First-principles data

crystal; symmetry; case; theory; result; lab value
tetragonal Fe-Pt-Ni compound FePt2Ni5; P4/mmm; -; GGA-PBEsol; "lattice constant a 5.109 Å; lattice constant c 3.609 Å"; -
D023 hafnium trialuminide; -; -; r²SCAN; "lattice constant a 3.973 Å; lattice constant c 17.06 Å"; a = 3.89 Å (TiAl3 type (DO22), high-temperature form)
layered hexagonal AlN; P63/mmc; In substituting for Al, 1 in 16; GGA-PBEsol; "lattice constant a 3.328 Å; lattice constant c 4.213 Å; mean distance from the doped site to its 5 nearest neighbours 2.132 Å; change in volume per atom 3.420 %"; -
pre-perovskite lead(II) titanate; -; vanadium substituting for titanium, 12.5% V doping; GGA-PBE; "lattice constant a 12.64 Å; lattice constant c 3.803 Å; mean distance from the doped site to its 4 nearest neighbours 1.882 Å; change in volume per atom -0.616 %"; -
rhombohedral ZnGePAs; R3m; -; GGA-PBEsol; "lattice constant a 3.919 Å; lattice constant c 19.10 Å; density 4.783 g/cm³; mean distance to the nearest neighbour 2.343 Å; shortest distance between two atoms 2.278 Å"; -
CaMgTe2; P3m1; -; GGA-PBEsol; "lattice constant a 4.736 Å; lattice constant c 7.834 Å; density 3.487 g/cm³; mean distance to the nearest neighbour 2.845 Å; shortest distance between two atoms 2.775 Å"; -
tetragonal rubidium tetrachloroplatinate(II) (Rb2PtCl4); P4/mmm; palladium substituting for platinum (PdPt), 1 out of 4; r²SCAN; "lattice constant a 7.201 Å; lattice constant c 4.378 Å; mean distance from the doped site to its 4 nearest neighbours 2.321 Å; change in volume per atom 0.140 %"; -
silver subfluoride (Ag2F); -; -; GGA-PBEsol; "lattice constant a 2.945 Å; lattice constant c 5.745 Å"; a = 2.99, c = 5.71 Å (CdI2 type (C6))